LDA predicts that a neutral Rb vacancy (13-fold site) in Rb5RhSeO2 (P4/mmm) (36-atom cell) has a net spin moment of the cell of 7 μB and a largest spin moment on one atom of 1.202 μB.
PBEsol predicts that substitutional N on the O site in HoOH (F$\bar{4}$3m, #216) (x_N = 12.5%) (remark: doubtful) has a net spin moment of the cell of 32.83 μB and a largest spin moment on one atom of 3.896 μB.
PBEsol predicts that substitutional Li on the vanadium site in zircon-type LuVO$_{4}$ (I4$_{1}$/amd, #141) (site fraction 1/6) (remark: doubtful) has a net spin moment of the cell of 4 μB and a largest spin moment on one atom of 0.720 μB.
MGGAC predicts that substitutional Ru on the Ag site (site 2 of 2) in Ag$_{2}$ZnSiO$_{4}$ (Pc, #7) (x_Ru = 12.5%) has a net spin moment of the cell of 3.004 μB and a largest spin moment on one atom of 2.678 μB.
PBEsol gives N substituting for S (site 2 of 3) in a sheet of HfPt2S3Se3 (1 in 9) a net spin moment of the cell of 0.990 μB and a largest spin moment on one atom of 0.491 μB.
PBEsol predicts that substitutional C on the B site in a sheet of BSe (site fraction 1/32) (remark: doubtful) has a net spin moment of the cell of 0.500 μB and a largest spin moment on one atom of 0.065 μB.
PBEsol gives Mn substituting for Pd in PdIn (Pm-3m) (1 in 16) (remark: doubtful) a net spin moment of the cell of 2.368 μB.
PBEsol gives substitutional Bi on the Se site in MgZn$_{5}$S$_{5}$Se (P3m1, #156) (site fraction 1/4) (remark: doubtful: the moment doesn't fit the electron count, so bands are partly filled on this k-mesh) a net spin moment of the cell of 0.556 μB and a largest spin moment on one atom of 0.127 μB.
r²SCAN gives Cl substituting for O (site 1 of 2) in Mg2FeTaO6 (R3) (4.17% Cl) (remark: not the ground state) a net spin moment of the cell of 19 μB and a largest spin moment on one atom of 3.952 μB.
r²SCAN predicts that substitutional P on the Se site in Cs$_{2}$Cd$_{2}$OSe$_{2}$ (C2/m, #12) (site fraction 1/8) has a net spin moment of the cell of 1 μB and a largest spin moment on one atom of 0.443 μB.
r2SCAN+D3(BJ) predicts that substitutional Te on the Ag site in AgNCO (P2$_{1}$/m, #11) (site fraction 1/8) has a net spin moment of the cell of 1 μB and a largest spin moment on one atom of 0.289 μB.
r²SCAN gives Au substituting for Mg in MgCdS2 (P-4m2) (1 in 8) a net spin moment of the cell of 1 μB and a largest spin moment on one atom of 0.308 μB.